Computed values

DFT-PBEsol predicts that the band of the antisymmetric Si-H stretch of SiH2 bonded to Cl and Sn (one mode per cell) at the reacting site after the step SiH2Cl2(g) → SiH2Cl* + Cl* (at the two atoms of one dimer (bare Si and bare Sn)) on otherwise H-terminated Si(001)-2×1 (2.4 nm² cell) (remark: the product may have lower forms) has a d<sub>avg</sub> of the bonds involved in the stretching mode of 1.497 angstrom.
rev-vdW-DF2 gives the band of the Hf-O stretch of O bonded to Hf and Si (mixed with the O-Si stretch of SiH3 bonded to O; one mode per cell) at the reacting site after the step Hf-O-H* + SiH3(NiPr2) → Hf-O-SiH3* + HNiPr2 (earlier: HfCl4 binds at O-H and loses Cl as HCl, then H2O replaces the grafted group's Cl with OH, releasing HCl (three times)) on SiO<sub>2</sub>(101) (α-cristobalite, 4.9 single silanols/nm²) (1.6 nm² cell) (remark: the product may have lower forms) a d<sub>avg</sub> of the bonds involved in the stretching mode of 1.933 angstrom.
DFT-PBEsol predicts that the band of the N-H stretch of weakly hydrogen-bonded NH bonded to two Si (one mode per cell) at the reacting site before the step N-MoF5* + N2H4 → N-MoF4(NHNH2)* + HF (earlier: MoF6 binds at N-H and loses F as HF; one surface proton had also moved) on β-Si3N4(0001) with 6.0 NH2 and 6.0 NH per nm² (1.5 nm² cell) has a d<sub>avg</sub> of the bonds involved in the stretching mode of 1.043 angstrom.